DFT results

r2SCAN+rVV10 gives 1L-MoTeS/1L-ZrSe$_{2}$ an interlayer binding energy of 15.66 meV/Å^2, a d$_{interlayer}$ of 3.342 Å and an interface dipole energy of 0.008 eV.

r2SCAN+rVV10 predicts that SbI3 on PbFI has an interlayer binding energy of 9.19 meV/Å^2, a d$_{interlayer}$ of 3.788 Å and an interface dipole energy of 0.031 eV.

r2SCAN+rVV10 gives 1L-WSeTe/1L-WSSe an interlayer binding energy of 17.88 meV/Å^2, a d$_{interlayer}$ of 3.771 Å and an interface dipole energy of -0.032 eV.

r2SCAN+rVV10 predicts that PbBi2Te4 on MoTe2 (remark: unreliable, as it has next to no gap) has an interlayer binding energy of 15.25 meV/Å^2, a d$_{interlayer}$ of 3.821 Å and an interface dipole energy of 0.093 eV.

r2SCAN+rVV10 predicts that 1L-WTeS/1L-WS$_{2}$ has an interlayer binding energy of 17.89 meV/Å^2, a d$_{interlayer}$ of 3.375 Å and an interface dipole energy of 0.025 eV.

r2SCAN+rVV10 predicts that 1L-Mo$_{0.5}$W$_{0.5}$S$_{2}$/1L-ZrSeS has an interlayer binding energy of 15.77 meV/Å^2, a d$_{interlayer}$ of 3.325 Å and an interface dipole energy of -0.054 eV.

r2SCAN+rVV10 gives 1L-WTeSe/1L-Mo$_{0.5}$W$_{0.5}$Te$_{2}$ an interlayer binding energy of 17.45 meV/Å^2, a d$_{interlayer}$ of 3.691 Å and an interface dipole energy of 0.065 eV.

r2SCAN+rVV10 gives 1L-ZnPS$_{3}$/1L-PbI$_{2}$ an interlayer binding energy of 10.45 meV/Å^2, a d$_{interlayer}$ of 3.613 Å and an interface dipole energy of -0.003 eV.

r2SCAN+rVV10 predicts that 1L-Sb$_{2}$Te$_{2}$Se/1L-MoS$_{2}$ has an interlayer binding energy of 16.04 meV/Å^2, a d$_{interlayer}$ of 3.51 Å and an interface dipole energy of -0.10 eV.

r2SCAN+rVV10 gives 1L-ZrSe$_{3}$/1L-InSe an interlayer binding energy of 13.93 meV/Å^2, a d$_{interlayer}$ of 3.513 Å and an interface dipole energy of -0.013 eV.

r2SCAN+rVV10 predicts that 1L-PtSTe/1L-HfSeS has an interlayer binding energy of 14.31 meV/Å^2, a d$_{interlayer}$ of 3.563 Å and an interface dipole energy of -0.154 eV.

r2SCAN+rVV10 predicts that 1L-MoSSe/1L-HfSe$_{2}$ has an interlayer binding energy of 15.67 meV/Å^2, a d$_{interlayer}$ of 3.507 Å and an interface dipole energy of -0.049 eV.